Computed values

Be₂LiNaF₆ (#96) was studied in r2SCAN, where its ΔE_f equals -3.33 eV per atom. Ti₅MgN₆ (#12) was studied in r2SCAN, where its ΔE_f equals -1.83 eV per atom. ScKO₂ (#194) was studied in r2SCAN+rVV10, where its ΔE_f equals -3.09 eV per atom. Within r2SCAN, CsAcHg4 (P6/mmm) is found to have a ΔE_f of -0.42 eV per atom.